Simulation summary

TiRh4Zn2Ge in P4/mmm, +1% biaxial strain in the (001) plane; DFT-r2SCAN; N(E) within ~0.2 eV of EF 0.313 states/eV per atom; elastic strain energy 2.153 meV/atom; average in-plane stress (tensile positive) 2.166 GPa